HfZrO4 [Cmmm], interstitial Ag | r²SCAN (remark: this charge state isn't settled) | Q_Bader(Ag), q = -4 -0.34 e | Q_Bader(Ag), q = -5 -0.42 e